Simulation summary

Formula  Case  Functional  Remark  Initial-state chemical shift of the O 1s binding energy from its mean in the defect-free film [eV]  Defect-induced initial-state shift in the O 1s binding energy of the same atom [eV]
amorphous InGaZnO4 of low density (5.53 g/cm³)  O atom (bonded to 2 In, 1 Ga and 1 Zn; 3.53 Å from the defect) at an O vacancy holding one H (charge -1; as H on metal; the missing O was bonded to 2 In and 1 Ga; nearest metals In at 1.4 Å, In at 2.1 Å, Ga at 2.7 Å, Ga at 3.2 Å and Zn at 3.2 Å)  DFT-r2SCAN  not checked against measurements; a learned potential made the glass; it may ionize in a larger cell; metals trap two of the electrons, and in HSE06 such forms are almost never as stable as charge +1; without the cell's charged background, about 0.2 eV higher per unit of positive charge; with the core hole its sign may differ  0.30  -0.20